DFT results

We ran r2SCANh on Ga35AlN36 (space group P3m1) and found that its calculated band gap is 3.19 eV.

We ran r2SCAN on Cu2BeGeS4 (space group I-42m, #121) and found that its calculated band gap is 0.69 eV.

When Na3TcN3 (space group P21/c, #14) is calculated with HSE06, the calculated band gap is 2.35 eV.

We ran r2SCAN+rVV10 on Lu2V2O7 (space group C2/m, #12) and found that its calculated band gap is 0.44 eV.

We ran r2SCAN on MgFe47Ge16 (space group I4/mmm, #139) and found that its calculated band gap is 0.00 eV.

We ran r2SCAN on GdBiSe3 (space group Pnma) and found that its calculated band gap is 1.73 eV.

When HfGe2O6 (space group C2/c, #15) is calculated with r2SCAN, the calculated band gap is 4.64 eV.

We ran HSE06 on NiSi3P4 (space group I-42m, #121) and found that its calculated band gap is 0.91 eV.

We ran HSE06 on FeGa15Si8Te8 (space group C2, #5) and found that its calculated band gap is 0.64 eV.

We ran HSE06 on TaCd7Zn8Sn16Sb32 (space group P-4, #81) and found that its calculated band gap is 0.00 eV.

When Ag8Bi7GaF32 (space group C2/m) is calculated with r2SCAN0, the calculated band gap is 4.91 eV.

We ran HSEsol on YAg16In15Se16S16 (space group C2, #5) and found that its calculated band gap is 1.28 eV.